Within DD-PBE0 on HSE06 geometries, interstitial rhodium in 4H-SiC (4H polytype, charge +2, spin 1/2, about Cs symmetry, nucleus: Si with 4 C at 1.87 to 1.90 Å, 4.02 Å from the atom with the most spin, mean of 2 alike) is found to have a N↑ − N↓ in the atom's Voronoi cell of 0.007 electrons.

Within r2SCAN on HSE06 geometries, C on O's site next to Ti on Hf's site in HfO2 [Pca21] (charge +1, spin 1/2, on the O site with 3 Hf at a mean 2.10 Å, about C1 symmetry, nucleus: Hf with 7 O at 2.04 to 2.42 Å, 3.23 Å from the atom with the most spin) (remark: this charge is never the stable one; the electron may be partly the host's own) is found to have a N↑ − N↓ in the atom's Voronoi cell of 0.007 electrons.